[r²SCAN] TiRh₆Al (P4/mmm): optical absorption per unit volume of a small spherical particle in water between 400 and 700 nm = 8.6 μm²/μm³, optical absorption per unit volume of a small spherical particle in water between 700 and 1350 nm = 2.6 μm²/μm³
[r²SCAN] BaPdSi (P21/c): optical absorption per unit volume of a small spherical particle in water between 400 and 700 nm = 23 μm²/μm³, optical absorption per unit volume of a small spherical particle in water between 700 and 1350 nm = 6.9 μm²/μm³
[r²SCAN] YSc3Au2 (Pmc21): optical absorption per unit volume of a small spherical particle in water between 400 and 700 nm = 19 μm²/μm³, optical absorption per unit volume of a small spherical particle in water between 700 and 1350 nm = 5.5 μm²/μm³
[r²SCAN] Nb₆VAl (Cmmm): optical absorption per unit volume of a small spherical particle in water between 400 and 700 nm = 12 μm²/μm³, optical absorption per unit volume of a small spherical particle in water between 700 and 1350 nm = 3.2 μm²/μm³
[r²SCAN+rVV10] KYCuSe3 (P21/m): optical absorption per unit volume of a small spherical particle in water between 400 and 700 nm = 4.5 μm²/μm³, optical absorption per unit volume of a small spherical particle in water between 700 and 1350 nm = 10 μm²/μm³
[r²SCAN] Sc5MgRh4 (P4/mmm): optical absorption per unit volume of a small spherical particle in water between 400 and 700 nm = 23 μm²/μm³, optical absorption per unit volume of a small spherical particle in water between 700 and 1350 nm = 6.5 μm²/μm³
[r²SCAN] ScNiRuZn (Pmmm): optical absorption per unit volume of a small spherical particle in water between 400 and 700 nm = 14 μm²/μm³, optical absorption per unit volume of a small spherical particle in water between 700 and 1350 nm = 4.5 μm²/μm³
[r²SCAN] Y3Ag5 (P-62m): optical absorption per unit volume of a small spherical particle in water between 400 and 700 nm = 29 μm²/μm³, optical absorption per unit volume of a small spherical particle in water between 700 and 1350 nm = 6.7 μm²/μm³
[r²SCAN] VCuSb (I4/mmm): optical absorption per unit volume of a small spherical particle in water between 400 and 700 nm = 12 μm²/μm³, optical absorption per unit volume of a small spherical particle in water between 700 and 1350 nm = 6.2 μm²/μm³
[r²SCAN] La3Rh8Bi (R3m): optical absorption per unit volume of a small spherical particle in water between 400 and 700 nm = 13 μm²/μm³, optical absorption per unit volume of a small spherical particle in water between 700 and 1350 nm = 3.3 μm²/μm³
[r²SCAN+rVV10] BaPtSb (I4₁md): optical absorption per unit volume of a small spherical particle in water between 400 and 700 nm = 21 μm²/μm³, optical absorption per unit volume of a small spherical particle in water between 700 and 1350 nm = 8.5 μm²/μm³
[r²SCAN] Pr₂Cu₂Cd (C2/m): optical absorption per unit volume of a small spherical particle in water between 400 and 700 nm = 24 μm²/μm³, optical absorption per unit volume of a small spherical particle in water between 700 and 1350 nm = 5.2 μm²/μm³
[r²SCAN+rVV10] rock-salt YTe: optical absorption per unit volume of a small spherical particle in water between 400 and 700 nm = 31 μm²/μm³, optical absorption per unit volume of a small spherical particle in water between 700 and 1350 nm = 15 μm²/μm³
[r²SCAN] FeGaAl (I4mm): optical absorption per unit volume of a small spherical particle in water between 400 and 700 nm = 6.9 μm²/μm³, optical absorption per unit volume of a small spherical particle in water between 700 and 1350 nm = 2.3 μm²/μm³
[r²SCAN] Ba₂Ni₄Ga₃Ge (P4̄m2): optical absorption per unit volume of a small spherical particle in water between 400 and 700 nm = 28 μm²/μm³, optical absorption per unit volume of a small spherical particle in water between 700 and 1350 nm = 6.0 μm²/μm³
[r²SCAN] Y2ScRh5Si2 (P4/mbm): optical absorption per unit volume of a small spherical particle in water between 400 and 700 nm = 19 μm²/μm³, optical absorption per unit volume of a small spherical particle in water between 700 and 1350 nm = 5.6 μm²/μm³
[r²SCAN] Ti₃NbFe₄ (P4/mmm): optical absorption per unit volume of a small spherical particle in water between 400 and 700 nm = 12 μm²/μm³, optical absorption per unit volume of a small spherical particle in water between 700 and 1350 nm = 5.8 μm²/μm³
[r²SCAN] MgHfRh₂ (P4/mmm): optical absorption per unit volume of a small spherical particle in water between 400 and 700 nm = 16 μm²/μm³, optical absorption per unit volume of a small spherical particle in water between 700 and 1350 nm = 4.5 μm²/μm³
[r²SCAN] Y₈PtSe₄S₃ (R3̄m): optical absorption per unit volume of a small spherical particle in water between 400 and 700 nm = 31 μm²/μm³, optical absorption per unit volume of a small spherical particle in water between 700 and 1350 nm = 11 μm²/μm³
[r²SCAN] Rb₂GdF₆ (P6̄2m): optical absorption per unit volume of a small spherical particle in water between 400 and 700 nm = 0.48 μm²/μm³, optical absorption per unit volume of a small spherical particle in water between 700 and 1350 nm = 6.8 μm²/μm³
[r²SCAN] La₂MgAu₃Al₄ (P4̄m2): optical absorption per unit volume of a small spherical particle in water between 400 and 700 nm = 19 μm²/μm³, optical absorption per unit volume of a small spherical particle in water between 700 and 1350 nm = 7.7 μm²/μm³
[r²SCAN] Ca₂AgAl₆ (C2/m): optical absorption per unit volume of a small spherical particle in water between 400 and 700 nm = 11 μm²/μm³, optical absorption per unit volume of a small spherical particle in water between 700 and 1350 nm = 4.1 μm²/μm³
[r²SCAN] NaCl-type GdN: optical absorption per unit volume of a small spherical particle in water between 400 and 700 nm = 11 μm²/μm³, optical absorption per unit volume of a small spherical particle in water between 700 and 1350 nm = 4.7 μm²/μm³
[r²SCAN] TaMoRh₆ (P4/mmm): optical absorption per unit volume of a small spherical particle in water between 400 and 700 nm = 6.6 μm²/μm³, optical absorption per unit volume of a small spherical particle in water between 700 and 1350 nm = 2.3 μm²/μm³
[r²SCAN+rVV10] Bi₂SbTe₃ (P3̄m1): optical absorption per unit volume of a small spherical particle in water between 400 and 700 nm = 6.1 μm²/μm³, optical absorption per unit volume of a small spherical particle in water between 700 and 1350 nm = 1.5 μm²/μm³
[r²SCAN] TiTa3V8 (P3m1): optical absorption per unit volume of a small spherical particle in water between 400 and 700 nm = 9.6 μm²/μm³, optical absorption per unit volume of a small spherical particle in water between 700 and 1350 nm = 3.2 μm²/μm³
[r²SCAN+rVV10] BaAuAs2 (Cmcm): optical absorption per unit volume of a small spherical particle in water between 400 and 700 nm = 19 μm²/μm³, optical absorption per unit volume of a small spherical particle in water between 700 and 1350 nm = 8.2 μm²/μm³
[r²SCAN] MgRh3Si7 (R-3c): optical absorption per unit volume of a small spherical particle in water between 400 and 700 nm = 9.1 μm²/μm³, optical absorption per unit volume of a small spherical particle in water between 700 and 1350 nm = 3.5 μm²/μm³
[r²SCAN] Y3Mg3CuGaAl (P-6): optical absorption per unit volume of a small spherical particle in water between 400 and 700 nm = 21 μm²/μm³, optical absorption per unit volume of a small spherical particle in water between 700 and 1350 nm = 5.2 μm²/μm³
[r²SCAN] SrPdGa₂ (R3̄m): optical absorption per unit volume of a small spherical particle in water between 400 and 700 nm = 29 μm²/μm³, optical absorption per unit volume of a small spherical particle in water between 700 and 1350 nm = 7.2 μm²/μm³
[r²SCAN] Sc₂Ru₁₂P₇ (P6̄): optical absorption per unit volume of a small spherical particle in water between 400 and 700 nm = 11 μm²/μm³, optical absorption per unit volume of a small spherical particle in water between 700 and 1350 nm = 3.6 μm²/μm³
[r²SCAN] La₃Au₄Si₄ (Immm): optical absorption per unit volume of a small spherical particle in water between 400 and 700 nm = 16 μm²/μm³, optical absorption per unit volume of a small spherical particle in water between 700 and 1350 nm = 6.8 μm²/μm³